DFT results

As measured, Ag (Fm-3m) has a shear modulus of 27 GPa (approximate), a Young's modulus of 75 GPa (annealed), a C11 of 124 GPa (single crystal, 300 K) and a C12 of 93.4 GPa (fcc, 298 K).
Task: estimate the DFT-r2SCAN result for Ag [Fm-3m].
Answer: DOS within ~0.2 eV of EF 0.258 states/eV per atom, Fermi velocity averaged over the Fermi surface 14.72 10⁵ m/s, Voigt–Reuss–Hill shear modulus 29.42 GPa, polycrystalline Young's modulus (Hill) 80.59 GPa, elastic stiffness constant C11 123.7 GPa and elastic stiffness constant C12 92.62 GPa